First-principles data

Crystal; Space group; Method; Softest optical mode frequency at q = 0 (negative if unstable) [cm⁻¹]
CaMgAsI; Pmm2; PET-OMat-S (machine-learned potential); 38.57